DFT results

[HSE06 (partly with r²SCAN force constants) + T-matrix and Boltzmann transport] monoclinic HfO2, Li-for-Hf substitution (LiHf), charge state -3, free-carrier scattering neglected, defect concentration 1 × 10²⁰ cm⁻³, directionally averaged (remark: the same calculation in r2SCAN missed its lab check on dopants that give free carriers; the defect's scattering is probably a little low; the host's anharmonic force constants fit less well than usual; rough, as an atom is too loosely held to be harmonic): reduction of the lattice thermal conductivity at 300 K = 29 %, added thermal resistivity at 300 K = 31 m K/kW
[r2SCAN] tetragonal (P42/nmc) ZrO2 co-doped with 6.25 at.% La and 3.12 at.% W (cation basis), 0 GPa, Zr29La2WO64 quasirandom supercell, single configuration (remark: not checked against measurements): mean optical permittivity = 5.06
[r²SCAN ΔSCF on r²SCAN+rVV10 geometries] clean TiN(100) surface, C atom (bonded to 3 H and N; one of 8 alike) of intact adsorbed Hf(NMe2)4, surface concentration Γ = 0.86 nm⁻² (remark: not checked against measurements; the hole is probably overscreened in this small cell): core-level C 1s binding-energy shift (relative to C bonded to 3 H and N in gaseous Hf(NMe2)4, after adding the adsorbate-free surface's work function) = -1.60 eV, final-state (screening) part of the C 1s shift (relative to C bonded to 3 H and N in gaseous Hf(NMe2)4, after adding the adsorbate-free surface's work function) = -1.94 eV
[PBEsol on HSE06 geometries] ZnGaInO4 (space group P2/m), Pt-for-Ga substitution (PtGa), Ga and Zn ordered in rows, charge 0, spin 1/2, about Cs symmetry, nucleus: Ga with 5 O at 1.91 to 2.02 Å, 3.14 Å from the atom with the most spin: quadrupole coupling eQVzz/h of ⁶⁹Ga = 15.6 MHz, net spin on the atom (in its Voronoi cell) = -0.001 electrons
[transition-state theory on r²SCAN+rVV10 (no better than guessing on published processes)] bare Cu(111) vs. hydroxylated monoclinic ZrO2(-111) (4.5 bridging OH nm⁻²), initial uptake of tetrakis(dimethylamido)zirconium after the inhibitor (dimethylamino)trimethylsilane (100 Pa; a layer with a one-molecule gap in each cell wherever it stays), gas-phase precursor at a pressure of 10 Pa (remark: this method missed its lab check on sticking probabilities; first steps on ideal surfaces, not a film's selectivity; this approach missed its lab check on selectivity): log10 of the uptake rate on Cu(111) over that on ZrO2 (150 °C) = 3.1
[HSE06 + Boltzmann transport with a constant mean free path] C14 Laves phase CaLi2, r²SCAN geometry (remark: the same calculation in r2SCAN missed its lab check): apparent carrier density from the size of the mean Hall coefficient at 295 K = 7.82 ×10²² cm⁻³, Hall mobility at 295 K per nm of mean free path = 0.627 cm²/(V s)
[rev-vdW-DF2] N2H4* → NH2NH* + H* on Mo(110) already carrying 8.0 × 10¹⁴ O adatoms/cm², 1.12 nm² surface supercell (remark: not checked against measurements): reaction energy (each species adsorbed separately) = -0.74 eV
[r²SCAN+rVV10] a-SiO2 with a surface OH coverage of 4.1 per nm², Mo(CO)6 adsorbed on a full inhibitor layer of trimethoxy(propyl)silane (bound by Si(nPr)(OMe)3 + H* → SiC5H13O2* + CH4O; 2.8 per nm²), 1.45 nm² surface unit cell (remark: one patch of a glass that a learned potential made; the slab has a lower form): shortest distance from the molecule's O to an inhibitor's H = 2.47 Å, height of the precursor's Mo above the undisturbed layer's top heavy atom = 2.2 Å, net Bader charge of the adsorbed molecule = -0.02 e
[scalar-relativistic CCSD(T)] pair of neutral Cr and Br atoms in vacuum, lowest state found, E(AB) − E(A) − E(B) (remark: not checked against measurements): interaction energy (0.9 Å apart) = 183.1 eV, interaction energy (1 Å apart) = 115.6 eV, interaction energy (1.2 Å apart) = 47.77 eV, interaction energy (1.3 Å apart) = 30.44 eV, interaction energy (1.4 Å apart) = 19.14 eV, interaction energy (1.5 Å apart) = 11.42 eV
[harmonic transition-state theory on r²SCAN+rVV10//rev-vdW-DF2] surface dissociation step CH2NH2* + * → CH2NH* + H* on Al/Sc-terminated Al3Sc(111) (remark: the same calculation in rev-vdW-DF2 missed its lab check on barriers): log10 of the forward rate constant in s⁻¹ (200 °C) = 3.0, log10 of the forward rate constant in s⁻¹ (300 °C) = 4.7, log10 of the forward rate constant in s⁻¹ (400 °C) = 5.9, log10 of the backward rate constant in s⁻¹ (300 °C, per site at unit coverages) = -1.9
[PBEsol] CuAl (space group C2/m), randomly placed Al vacancies, 3.0 per 100 lattice sites, or 6% of the Al sites: density of states at the Fermi level = 0.21 states/(eV atom)
[r2SCAN] Al (space group Fm-3m), free-standing [111] NW (diameter 0.95 nm), 31 atoms per unit cell, T = 300 K, transport along the wire axis (remark: not checked against measurements): ballistic conductance (Fermi level shifted by -0.2 eV) = 6.60 G₀, ballistic conductance (Fermi level shifted by -0.1 eV) = 6.30 G₀, ballistic conductance (Fermi level shifted by +0.1 eV) = 9.74 G₀, ballistic conductance (Fermi level shifted by +0.2 eV) = 8.69 G₀
[r²SCAN+rVV10//rev-vdW-DF2] H2O adsorbed on Ni/Si-terminated NiSi(010) (axes b < a < c) (remark: the same calculation in rev-vdW-DF2 missed its lab check): adsorption energy (negative if bound) = -0.77 eV
[HSE06 on r²SCAN+rVV10 geometries] In-doped layered hexagonal GaN (16.7% of cation sites, layers held flat), 0 GPa, Ga40In8N48 quasirandom supercell, single configuration (remark: not checked against measurements): energy relative to the wurtzite phase = 461.7 meV per formula unit
[r²SCAN ΔSCF on r²SCAN+rVV10 geometries] pristine cobalt (0001) substrate, Cl atom (in Cl2MoO; bonded to Mo) of the adsorbed product of the step MoO2Cl2 → MoOCl2* + O*, surface concentration Γ = 1.19 nm⁻² (remark: its lab check passed, but had no case like this; the product may have lower forms): core-level Cl 2p3/2 binding energy (from the Fermi level, calibrated to one measured line) = 198.18 eV
[B2GP-PLYP-D3(BJ)//ωB97X-D3(BJ)] gas-phase dissociative electron attachment e⁻ + Mo(EtCp)(CO) → Mo(CO)⁻ + EtCp (remark: not checked against measurements; spin-contaminated; a ground state's spin is unsure): thermochemical threshold energy at 0 K = 3.83 eV
[r²SCAN with spin–orbit coupling] La2Rh7 (space group R-3m), r2SCAN structure: mean Fermi velocity = 3.02 ×10⁵ m/s
[HSE06] diamond cubic Si, Ni_i diffusion, path: the lowest for long-range travel, charge 0 (remark: a rival form or path lies close; the same calculation in r2SCAN missed its lab check): migration volume (positive if pressure raises the barrier) = -3.9 Å³, slope of the migration barrier with tensile biaxial strain in the (001) plane (minimum over orientations) = 29 meV/%, slope of the migration barrier with tensile biaxial strain in the (001) plane (maximum over orientations) = 34 meV/%, slope of the migration barrier with tensile strain under uniaxial stress along [110] (minimum over orientations) = 10 meV/%, slope of the migration barrier with tensile strain under uniaxial stress along [110] (maximum over orientations) = 22 meV/%
[PBEsol + non-self-consistent spin-orbit coupling on rescaled r²SCAN geometries] NbAs (space group I41md), free-standing 1.18 nm thick (001) film, 8 atomic layers, unlike faces with the top one Nb-terminated, with 8.3 F atoms/nm² adsorbed in an ordered layer on the top face, 300 K, current along the more conductive in-plane <100> axis (remark: not checked against measurements): ballistic conductance per width = 7.96 G₀/nm, ballistic conductance per cross-sectional area = 0.528 ×10¹⁵ S/m², ratio to the bulk's ballistic conductance per area = 11.4, ratio to the bulk's conductivity (at the same constant relaxation time) = 9.87
[DD-r²SCAN] monoclinic ZrO2 (space group P21/c), defect pair of a Si-for-Zr substitution and an O interstitial (Si_Zr–O_i), most stable configuration of each charge state (remark: the supercell may bias an open shell's anisotropy; not checked against measurements): lowest principal value of the elastic dipole (positive if it expands the crystal) (charge +1, Fermi level at the valence band top) = -9.9 eV, middle principal value of the elastic dipole (positive if it expands the crystal) (charge +1, Fermi level at the valence band top) = -4.8 eV, highest principal value of the elastic dipole (positive if it expands the crystal) (charge +1, Fermi level at the valence band top) = 11.3 eV
[r2SCAN] a-InGaZnO (In:Ga:Zn = 4:2:3), O atom (bonded to 2 In and 1 Ga; 3.13 Å from the defect) at an O vacancy (charge 0; the missing O was bonded to 1 In, 1 Ga and 1 Zn; nearest metals Ga at 1.5 Å, Zn at 1.6 Å, In at 2.1 Å, In at 3.2 Å and In at 3.4 Å) (remark: such values missed their lab check; a learned potential made the glass): quadrupole coupling C_Q of ¹⁷O = 4.77 MHz, field-gradient asymmetry η = 0.35
[HSE06 (partly with r²SCAN force constants) + T-matrix and Boltzmann transport] MgO (space group Fm-3m), P on Mg's site, charge +3, no free-carrier scattering, 1e20 defects/cm³, 300 K, relaxation-time approximation (remark: the same calculation in r2SCAN missed its lab check on dopants that give free carriers; the defect's scattering is probably a little low): phonon frequency (below which 50% of the heat is carried) = 5.4 THz, phonon mean free path (below which 50% of the heat is carried) = 40 nm
[r2SCAN] added Ir atom in a-HfO2, in the -1 charge state, mean over the most stable site of each cell (remark: a learned potential made the glass): Bader charge of Ir = -0.41 e, net spin moment = 0 μB
[r²SCAN+rVV10] HfO2:(Gd,Ta) in the polar Pca2₁ phase, on 3.12% and 3.12% of cation sites respectively, 0 GPa, Hf30GdTaO64 quasirandom supercell, single configuration (remark: not checked against measurements): Hill bulk modulus = 224 GPa, Hill shear modulus = 118 GPa
[HSE06 ΔSCF on r²SCAN+rVV10 geometries] amorphous Si2N2O with 1.7 NH2, 3.4 OH and 3.4 NH per nm², C atom (in C5HF6O2, which has no bond to the surface; bonded to O and 2 C; one of 2 alike) of reacted hexafluoroacetylacetone (enol) (split into C5HF6O2 (with no bond to the surface) and H (on N)), surface concentration Γ = 0.85 nm⁻² (remark: not checked against measurements; one small patch, and a learned potential made the glass; the surface is metastable, as it has a lower form; other products may be lower): core-level C 1s binding-energy shift (relative to C bonded to O and 2 C in gaseous Hhfac, 1.31, 1.36 and 1.52 Å from its heavy neighbours) = -2.56 eV
[ωB97M-V/SMD//B3LYP-D4] solution-phase reaction Cl2 + Ge(OH)2(SiH3)2 → GeCl(OH)2(SiH3) + SiH3Cl (solvent: water), in pure water, 1 M undissociated molecules, continuum solvation only (remark: checked against only a few measurements): Gibbs energy of reaction at 25 °C = -351.1 kJ/mol, electronic energy of reaction = -352.8 kJ/mol
[HSE06] α-Al2O3 (space group R-3c), defect pair of a Si-for-Al substitution and an Al vacancy (SiAl–VAl), charge +1, spin 3/2, about C3 symmetry, nucleus: Al with 6 O at 1.85 to 1.96 Å, 4.0 Å from the atom with the most spin, mean of 3 alike (remark: the ground state is unsure; the isotropic part lacks core polarization): isotropic ²⁷Al hyperfine coupling a = 1.45 MHz, axial ²⁷Al hyperfine coupling b (A∥ = a + 2b) = 0.67 MHz
[HSE06 on r²SCAN geometries] In2O3 with an amorphous structure, In atom (bonded to 6 O; 2.72 Å from the defect) (the higher in coupling of 2 such) at interstitial H (charge +1; as a hydroxyl; nearest metals In at 2.7 Å, In at 2.7 Å, In at 2.7 Å, In at 2.8 Å and In at 2.9 Å) (remark: such values missed their lab check, which had only other elements; a learned potential made the glass): quadrupole coupling C_Q of ¹¹⁵In = -144 MHz
[r2SCAN] polar orthorhombic (Pca21) HfO2 with N on 6.25% of the anion sites and compensating vacancies on 3.12% of the O sites, stress-free, Hf32O58N4 cell, uniform polarization reversal with the polar and spacer layers swapping roles (remark: the same calculation in r2SCAN+rVV10 missed its lab check; real films switch at far lower fields): intrinsic coercive field from the path's steepest slope (forward) = 9.4 MV/cm, intrinsic coercive field from the path's steepest slope (backward) = 7.1 MV/cm
[PBEsol on r²SCAN geometries] TaN(001)–amorphous HfO2–TaN(001) junction with O added at an areal density of 4.8 nm⁻², model's 29 Ta atoms bonded to six N in the electrode in a stack (remark: atoms' shifts narrowly missed their lab check; one small model of the interface; the stack has a lower, rebuilt form): mean initial-state Ta 4f binding-energy shift (relative to the mean line inside the electrode) = -0.04 eV, lowest initial-state Ta 4f binding-energy shift (relative to the mean line inside the electrode) = -0.35 eV, highest initial-state Ta 4f binding-energy shift (relative to the mean line inside the electrode) = 0.29 eV
[LAK on r²SCAN geometries] SiGe (F-43m) with Bi replacing 3.12% of the Ge atoms (7.3×10²⁰ cm⁻³), ordered alloy, periodically repeated neutral dopants, lattice constants fixed at the undoped r2SCAN values, no SOC (remark: the same calculation in HSE06 missed its lab check; the mass is rough, as the band is strongly mixed): optical effective mass of the electrons = 0.373 m_e, unscreened plasma energy = 1.65 eV
[r²SCAN + a Boltzmann size-effect model] HfMo2 (space group Fd-3m), averaged over orientations, single crystal with fully diffuse surfaces (remark: not checked against measurements; its bulk resistivity comes from a calculation that missed its lab check): thin-film resistivity at 295 K (5 nm thick) = 23.4 μΩ cm, thin-film resistivity at 295 K (10 nm thick) = 17.8 μΩ cm, thin-film resistivity at 295 K (20 nm thick) = 14.8 μΩ cm, thin-film resistivity at 295 K (50 nm thick) = 13.0 μΩ cm